First-principles data

compound & symmetry & system & functional & remark & result \\
\hline
(10$\bar{1}$7) SiB$_6$CP$_6$ surface & R3m & - & r2SCAN+rVV10 & may be polar & surface energy per unit area 2.80 J/m^2 \\
ThRu$_2$Si$_2$ & I4/mmm & - & r2SCAN+rVV10 & - & mass density 9.51 g/cm^3; energy above the lowest-energy combination of other phases -160 meV/atom; cohesion energy 6.86 eV atom⁻¹; total density of states (TDOS) at E$_F$ 0.44 per eV per atom \\
Cs6KBi3F20 & Fmm2 & - & r2SCAN+rVV10 & - & total magnetic moment per atom 0.00 μB/atom \\
KNa$_2$VO$_4$ & I$\bar{4}$2m & - & r2SCAN & - & shear modulus G 20 GPa; modulus of elasticity in tension 53 GPa \\
(11$\bar{1}$) Cu$_3$Ga$_3$Te$_4$Se$_2$ surface & C2 & - & r2SCAN+rVV10 & - & surface energy per unit area 0.50 J/m^2 \\
Ti$_9$W$_{11}$N$_{20}$ & Pm & - & r2SCAN & - & formation energy per atom -1.10 eV atom⁻¹ \\
Ni3InSnS2 & R-3m & - & r2SCAN & - & formation energy per atom -0.45 eV atom⁻¹ \\
Ca$_3$In$_4$Ga$_2$As$_6$ & C2/m & - & r2SCAN & - & formation energy per atom -0.76 eV atom⁻¹ \\
Y$_7$Co$_6$Al$_5$ & C2/m & neutral yttrium vacancy (V$_\text{Y}$), Y-rich growth conditions & r2SCAN & - & defect formation enthalpy ΔH$_f$ 2.45 eV \\
RaHfSe$_3$ & Pnma & - & r2SCAN & - & mass density 7.13 g/cm^3; energy above the lowest-energy combination of other phases -20 meV/atom; cohesion energy 4.97 eV atom⁻¹ \\
Y$_4$MnS$_7$ & Cm & - & r2SCAN & - & volume per atom 22.0 Å³/atom \\
Sr10Co4N9 & P4/n & - & r2SCAN & - & shear modulus G 28 GPa; modulus of elasticity in tension 71 GPa \\
(010) Ca$_2$MnSnO$_6$ surface & P2$_1$/c & on: anion & r2SCAN+U & - & adsorption energy of atomic hydrogen on a surface anion -2.11 eV \\
(2$\bar{1}$$\bar{1}$3) SrLa$_6$ThZr$_6$N$_{14}$ surface & R$\bar{3}$ & - & r2SCAN & - & surface energy per unit area 1.11 J/m^2 \\
La$_4$CuSb$_4$ & P$\bar{4}$m2 & - & r2SCAN & - & total magnetic moment per atom 0.00 μB/atom \\
Rb$_3$Mo$_{10}$N$_{15}$ & Amm2 & - & r2SCAN & - & mass density 6.63 g/cm^3; cohesion energy 5.17 eV atom⁻¹; total density of states (TDOS) at E$_F$ 0.31 per eV per atom \\
GaAlO$_3$ & P2$_1$/m & - & r2SCAN & - & volume per atom 9.9 Å³/atom \\
Si$_3$O$_3$N$_2$ & Cc & - & r2SCAN & - & total magnetic moment per atom 0.00 μB/atom \\
Mg$_2$MnNi$_2$Cu & Cmcm & - & r2SCAN & - & mass density 5.65 g/cm^3; energy above the lowest-energy combination of other phases 23 meV/atom; cohesion energy 3.47 eV atom⁻¹; total density of states (TDOS) at E$_F$ 0.37 per eV per atom \\
Hg$_3$As$_4$O$_{12}$I$_2$ & C2/c & - & r2SCAN+rVV10 & - & total magnetic moment per atom 0.00 μB/atom \\
Fe$_{11}$B$_3$ & Fm$\bar{3}$m & - & r2SCAN & - & formation energy per atom -0.07 eV atom⁻¹ \\
η-carbide-type Ti$_4$Ir$_2$O & - & - & r2SCAN & the magnetic order is undecided & total magnetic moment per atom 0.09 μB/atom \\
Zr2N & P42/mnm & (210) surface & r2SCAN & - & surface energy per unit area 2.03 J/m^2 \\
Ni2ZnGaGe2 & R3m & - & PBEsol & - & mass density 7.52 g/cm^3; energy above the lowest-energy combination of other phases 42 meV/atom; total density of states (TDOS) at E$_F$ 0.37 per eV per atom \\
Sc2Ge2O7 & Fd-3m & start: r²SCAN & G0W0 from r2SCAN & - & minimum direct band gap E$_g$ (G0W0 on r2SCAN) 6.54 eV; E$_g$,dir − E$_g$ (G0W0 on r2SCAN) 0.11 eV \\
SrCa$_2$SnTe$_4$ & Pmm2 & - & r2SCAN & - & shear modulus G 23 GPa; modulus of elasticity in tension 57 GPa \\
(211) LaAcAl$_2$O$_6$ surface & Fm$\bar{3}$m & - & r2SCAN & - & surface energy per unit area 1.55 J/m^2 \\
MgIn$_5$ & I4/mcm & - & r2SCAN+rVV10 & - & shear modulus G 6 GPa; modulus of elasticity in tension 16 GPa \\
La$_2$Ti$_3$O$_9$ & I23 & - & r2SCAN & - & shear modulus G 52 GPa; modulus of elasticity in tension 128 GPa \\
Ca$_2$Sc$_2$O$_5$ & Cmcm & - & r2SCAN+rVV10 & - & shear modulus G 79 GPa; modulus of elasticity in tension 203 GPa \\
K3InAs2 & Ibam & - & r2SCAN+rVV10 & - & shear modulus G 10 GPa; modulus of elasticity in tension 25 GPa \\
CaYSi$_2$ & Amm2 & - & RPA on RPBE's orbitals, for r2SCAN's lowest face & - & RPA surface energy 0.95 J/m^2 \\